DFT results

Zr3Y [P6_3/mmc, hexagonal] by r²SCAN -> unscreened Drude plasma frequency ħω_p 3.20 eV, lowest bare plasma energy over all polarisations 2.61 eV, lowest-energy plasmon 15.23 eV, plasmonic figure of merit −ε′/ε″ at 633 nm 0.18, α_s (opaque sample) 38 %, light transmittance τ_v of a 10 nm layer 19 %
SnCdSc [Cmmm, orthorhombic] by r²SCAN -> interband imaginary permittivity ε″ at 3 eV 15, interband imaginary permittivity ε″ at 5 eV 8.8
NiCoZrHf [F-43m, cubic] by r²SCAN -> ω_p 4.33 eV, rms Fermi velocity ⟨v_F²⟩^(1/2) 3.89 ×10⁵ m/s, ρλ 10.7 ×10⁻¹⁶ Ω m², degree of transport spin polarisation 7 %
HfNbSn [P4/nmm] by r²SCAN -> reflectance (λ = 450 nm) 53 %, reflectance (λ = 550 nm) 52 %, reflectance (λ = 633 nm) 50 %, reflectance (λ = 650 nm) 51 %
IrCaAsO6 [P-31c, trigonal] by r²SCAN -> minimum arsenic–oxygen bond distance d_min 1.84 Å, minimum iridium–oxygen bond distance d_min 1.96 Å, minimum calcium–oxygen bond distance d_min 2.38 Å
Pt2Y3 [P4/mbm, tetragonal] by r²SCAN -> ω_p 2.22 eV, rms Fermi velocity ⟨v_F²⟩^(1/2) 2.95 ×10⁵ m/s, ρλ 30.9 ×10⁻¹⁶ Ω m², min. plasma freq. 1.92 eV, highest plasma frequency ω_p in any direction 2.72 eV, product of resistivity and electron mean free path along the most favourable axis 19.9 ×10⁻¹⁶ Ω m²
AuGe5Se4 [I4/mmm, tetragonal] by r²SCAN -> electronic DOS at the Fermi energy 0.20 per eV per atom
SnTiS3 [P2_1/m, monoclinic] by r2SCAN+rVV10 -> theoretical E_g^SOC 0.00 eV
HfFeSbO6 [P4_2nm, tetragonal] by r2SCAN+U -> electron effective mass 3.80 m₀
TiPd3Sn [Cmcm] by r²SCAN -> avg. Bader vol. (Ti) 10.1 Å^3, avg. Bader vol. (Pd) 17.8 Å^3, avg. Bader vol. (Sn) 16.7 Å^3
PbSrTe2 [P4/mmm, tetragonal] by r2SCAN + SOC -> energy separation of the spin-split valence bands 0.00 meV, valence-band spin-splitting coefficient α 0.00 eV Å, spin splitting of the conduction band 0.00 meV, conduction-band spin-splitting coefficient α 0.00 eV Å
MgPt2 [Pnma] by r²SCAN -> minimum magnesium–platinum bond distance d_min 2.71 Å
ordered Cs1.5Li0.5CoBr4 [P-3m1, trigonal] by r2SCAN+U+rVV10 -> E(VB) − E(VB−1) in the spin channel of the valence-band maximum 0.01 eV
PtCa4Ge3 [Pmm2, orthorhombic] by r²SCAN -> elastic constant C44 25.8 GPa, elastic constant C55 31.2 GPa, elastic constant C66 34.9 GPa
Pt2Pd3Mn [Cmmm, orthorhombic] by r²SCAN -> electronic DOS at the Fermi energy 0.90 per eV per atom
C24H32Cl2N8O2Pt [P-1, triclinic] by r2SCAN+rVV10 -> minimum nitrogen–hydrogen bond distance d_min 1.01 Å, minimum hydrogen–carbon bond distance d_min 1.08 Å, minimum nitrogen–carbon bond distance d_min 1.28 Å, minimum carbon–oxygen bond distance d_min 1.34 Å, smallest carbon–carbon separation d_min 1.39 Å, minimum nitrogen–platinum bond distance d_min 2.01 Å